Simulation summary

When Sc3Te2S2 [C2/m] is calculated with DFT (r2SCAN), the vibrational Helmholtz energy A_vib at 50 K is 33 meV/atom, the vibrational Helmholtz energy A_vib at 100 K is 29 meV/atom, the vibrational Helmholtz energy A_vib at 200 K is 12 meV/atom, the vibrational Helmholtz energy A_vib at 298 K is -17 meV/atom, the vibrational Helmholtz energy A_vib at 600 K is -146 meV/atom and the vibrational Helmholtz energy A_vib at 1000 K is -377 meV/atom.
When the potassium calcium thorium selenide K2CaThSe4 [P2/m, monoclinic] is calculated with r²SCAN+rVV10, the vibrational Helmholtz energy A_vib at 50 K is 23 meV/atom, the vibrational Helmholtz energy A_vib at 100 K is 18 meV/atom, the vibrational Helmholtz energy A_vib at 200 K is -7 meV/atom, the vibrational Helmholtz energy A_vib at 298 K is -42 meV/atom, the vibrational Helmholtz energy A_vib at 600 K is -195 meV/atom and the vibrational Helmholtz energy A_vib at 1000 K is -458 meV/atom.
When WSe2 (tungsten diselenide) [P63mc, hexagonal] is calculated with r²SCAN+rVV10, the vibrational Helmholtz energy A_vib at 50 K is 35 meV/atom, the vibrational Helmholtz energy A_vib at 100 K is 32 meV/atom, the vibrational Helmholtz energy A_vib at 200 K is 16 meV/atom, the vibrational Helmholtz energy A_vib at 298 K is -11 meV/atom, the vibrational Helmholtz energy A_vib at 600 K is -136 meV/atom and the vibrational Helmholtz energy A_vib at 1000 K is -360 meV/atom.
When Zn(OH)2 (zinc hydroxide) [P212121, orthorhombic] is calculated with DFT (r2SCAN), the vibrational Helmholtz energy A_vib at 50 K is 164 meV/atom, the vibrational Helmholtz energy A_vib at 100 K is 163 meV/atom, the vibrational Helmholtz energy A_vib at 200 K is 155 meV/atom, the vibrational Helmholtz energy A_vib at 298 K is 143 meV/atom, the vibrational Helmholtz energy A_vib at 600 K is 77 meV/atom and the vibrational Helmholtz energy A_vib at 1000 K is -55 meV/atom.
We ran DFT (r2SCAN) on AlCr4S8 [F-43m] and found that its vibrational Helmholtz energy A_vib at 50 K is 45 meV/atom, its vibrational Helmholtz energy A_vib at 100 K is 42 meV/atom, its vibrational Helmholtz energy A_vib at 200 K is 30 meV/atom, its vibrational Helmholtz energy A_vib at 298 K is 7 meV/atom, its vibrational Helmholtz energy A_vib at 600 K is -102 meV/atom and its vibrational Helmholtz energy A_vib at 1000 K is -304 meV/atom.
We ran DFT (r2SCAN) on Heusler GaMnRu2 [Fm-3m, cubic] and found that its vibrational Helmholtz energy A_vib at 50 K is 37 meV/atom, its vibrational Helmholtz energy A_vib at 100 K is 35 meV/atom, its vibrational Helmholtz energy A_vib at 200 K is 20 meV/atom, its vibrational Helmholtz energy A_vib at 298 K is -4 meV/atom, its vibrational Helmholtz energy A_vib at 600 K is -122 meV/atom and its vibrational Helmholtz energy A_vib at 1000 K is -337 meV/atom.
We ran DFT (r2SCAN) on the silver zinc indium sulfide AgZn2InS4 [I-42m, tetragonal] and found that its vibrational Helmholtz energy A_vib at 50 K is 35 meV/atom, its vibrational Helmholtz energy A_vib at 100 K is 30 meV/atom, its vibrational Helmholtz energy A_vib at 200 K is 11 meV/atom, its vibrational Helmholtz energy A_vib at 298 K is -19 meV/atom, its vibrational Helmholtz energy A_vib at 600 K is -152 meV/atom and its vibrational Helmholtz energy A_vib at 1000 K is -387 meV/atom.
When the sodium strontium plutonium oxide NaSr2PuO6 [P21/c, monoclinic] is calculated with DFT (r2SCAN), the vibrational Helmholtz energy A_vib at 50 K is 54 meV/atom, the vibrational Helmholtz energy A_vib at 100 K is 51 meV/atom, the vibrational Helmholtz energy A_vib at 200 K is 39 meV/atom, the vibrational Helmholtz energy A_vib at 298 K is 18 meV/atom, the vibrational Helmholtz energy A_vib at 600 K is -86 meV/atom and the vibrational Helmholtz energy A_vib at 1000 K is -279 meV/atom.
When CDy2N2O2 [P-3m1, trigonal] is calculated with DFT (r2SCAN), the vibrational Helmholtz energy A_vib at 50 K is 84 meV/atom, the vibrational Helmholtz energy A_vib at 100 K is 82 meV/atom, the vibrational Helmholtz energy A_vib at 200 K is 73 meV/atom, the vibrational Helmholtz energy A_vib at 298 K is 56 meV/atom, the vibrational Helmholtz energy A_vib at 600 K is -30 meV/atom and the vibrational Helmholtz energy A_vib at 1000 K is -196 meV/atom.
When BaPtIrO6 [P312] is calculated with DFT (r2SCAN), the vibrational Helmholtz energy A_vib at 50 K is 66 meV/atom, the vibrational Helmholtz energy A_vib at 100 K is 63 meV/atom, the vibrational Helmholtz energy A_vib at 200 K is 52 meV/atom, the vibrational Helmholtz energy A_vib at 298 K is 33 meV/atom, the vibrational Helmholtz energy A_vib at 600 K is -60 meV/atom and the vibrational Helmholtz energy A_vib at 1000 K is -238 meV/atom.
When Cr23C6 [Fm-3m] is calculated with DFT (r2SCAN), the vibrational Helmholtz energy A_vib at 50 K is 56 meV/atom, the vibrational Helmholtz energy A_vib at 100 K is 55 meV/atom, the vibrational Helmholtz energy A_vib at 200 K is 46 meV/atom, the vibrational Helmholtz energy A_vib at 298 K is 29 meV/atom, the vibrational Helmholtz energy A_vib at 600 K is -62 meV/atom and the vibrational Helmholtz energy A_vib at 1000 K is -239 meV/atom.
We ran DFT (r2SCAN) on the barium tungsten nitride Ba2WN3 [P-1, triclinic] and found that its vibrational Helmholtz energy A_vib at 50 K is 52 meV/atom, its vibrational Helmholtz energy A_vib at 100 K is 48 meV/atom, its vibrational Helmholtz energy A_vib at 200 K is 31 meV/atom, its vibrational Helmholtz energy A_vib at 298 K is 5 meV/atom, its vibrational Helmholtz energy A_vib at 600 K is -114 meV/atom and its vibrational Helmholtz energy A_vib at 1000 K is -327 meV/atom.